Simulation summary

half-Heusler TiPtGe, +1.5% uniaxial deformation along [110] by PBEsol => strain energy per atom 2.192 meV per atom, uniaxial stress (tension positive) 2.743 GPa
monoclinic ZrMo2O8 [C2/c], under uniaxial strain of -2.25% in the [001] direction, other dimensions fixed by PBEsol => strain energy per atom 4.060 meV per atom, uniaxial stress (tension positive) -4.566 GPa
Ca2V2O7 [P-1], +3% uniaxial strain along [010] by r²SCAN => strain energy per atom 4.304 meV per atom, uniaxial stress (tension positive) 3.460 GPa
orthorhombic Mg1 O2 Zn1 [Pmmn], (100) plane strained biaxially by +3% by r²SCAN => strain energy per atom 18.44 meV per atom, average in-plane normal stress (+ tensile, − compressive) 10.18 GPa
orthorhombic Mn2 S4 Sn1 [Cmmm], [010]–[100] shear strain: +2.25% by MACE-MPA-0 (machine-learned potential) => strain energy per atom 1.152 meV per atom, shearing stress 0.810 GPa
rock-salt MgSe, (001) plane strained biaxially by -3% by PBEsol => strain energy per atom 19.89 meV per atom, average in-plane normal stress (+ tensile, − compressive) -5.262 GPa
Mg3Te2S [Cc], +1.5% biaxial strain in the (001) plane by r²SCAN => strain energy per atom 3.321 meV per atom, average in-plane normal stress (+ tensile, − compressive) 1.183 GPa
2H-BaNiO3 [P63/mmc], -3% uniaxial strain along [0001], other dimensions held by PBEsol => strain energy per atom 9.767 meV per atom, uniaxial stress (tension positive) -8.324 GPa
Ga3NP2 [Imm2], +0.8% biaxial strain in the (001) plane by r²SCAN => strain energy per atom 1.101 meV per atom, average in-plane normal stress (+ tensile, − compressive) 1.340 GPa
rhombohedral Ba1 O6 Se2 Sr1 [R-3], under uniaxial strain of +1.5% in the [1-100] direction, other dimensions fixed by MACE-MPA-0 (machine-learned potential) => strain energy per atom 1.113 meV per atom, uniaxial stress (tension positive) 1.254 GPa
ScGa2Al2N5 [R3m], +1% biaxial strain in the (0001) plane, other dimensions held by r²SCAN => strain energy per atom 3.265 meV per atom, average in-plane normal stress (+ tensile, − compressive) 4.422 GPa
rhombohedral Bi2 Mg1 Te4 [R-3m], [0001]–[1-100] shear strain: +2.4% by optB86b-vdW => strain energy per atom 1.480 meV per atom, shearing stress 0.618 GPa